First-principles data

We ran DFT-r2SCAN on the (001) surface of TaNiB2 (Pnma) (8.1 Å film) and found that its electronic density of states near the Fermi level (within about 0.2 eV) is 0.526 states/eV per atom.
When the (100) surface of La2Sb (I4/mmm) (4.7 Å film) is calculated with DFT-PBE, the electronic density of states near the Fermi level (within about 0.2 eV) is 1.922 states/eV per atom.
When a Ga2PtFe(110) slab (P4/mmm) (film thickness 6.3 Å) is calculated with DFT (LDA) (remark: doubtful), the electronic density of states near the Fermi level (within about 0.2 eV) is 1.057 states/eV per atom.
When a NiZrSi2(100) slab (Pmn21) (film thickness 7.7 Å) is calculated with DFT-PBE, the electronic density of states near the Fermi level (within about 0.2 eV) is 0.343 states/eV per atom.
We ran DFT (LDA) on a (10-10)-oriented film of NiAs (ca. 9 Å thick) and found that its electronic density of states near the Fermi level (within about 0.2 eV) is 0.675 states/eV per atom.
We ran DFT (LDA) on an Al2GaSrAs(11-20) slab (P3m1) (film thickness 6.4 Å) and found that its electronic density of states near the Fermi level (within about 0.2 eV) is 0.465 states/eV per atom.
We ran DFT-PBEsol on ZnNaSb (P4/nmm) and found that its electronic density of states near the Fermi level (within about 0.2 eV) is 0.113 states/eV per atom.
When an AlCu2Ti(110) slab (P4mm) (film thickness 6.2 Å) is calculated with DFT-PBE, the electronic density of states near the Fermi level (within about 0.2 eV) is 0.799 states/eV per atom.
When a 2D sheet of CdI2-type FeBr2 (layer number N = 1) is calculated with rev-vdW-DF2, the electronic density of states near the Fermi level (within about 0.2 eV) is 0.953 states/eV per atom, the spin polarization P close to the Fermi level is -100 % and the largest local magnetic moment (spin contribution) is 3.452 μB.
When a MnP(100) slab (Pnma) (film thickness 7.7 Å) is calculated with DFT (LDA), the electronic density of states near the Fermi level (within about 0.2 eV) is 0.763 states/eV per atom, the spin polarization P close to the Fermi level is -9.96 % and the largest local magnetic moment (spin contribution) is 2.595 μB.
When a Ni3PdGeSi(010) slab (P21/m) (film thickness 7.5 Å) is calculated with DFT (LDA), the electronic density of states near the Fermi level (within about 0.2 eV) is 0.560 states/eV per atom.
When a (101)-oriented film of In2Ag (ca. 9 Å thick) is calculated with DFT-PBE (remark: doubtful), the electronic density of states near the Fermi level (within about 0.2 eV) is 0.390 states/eV per atom.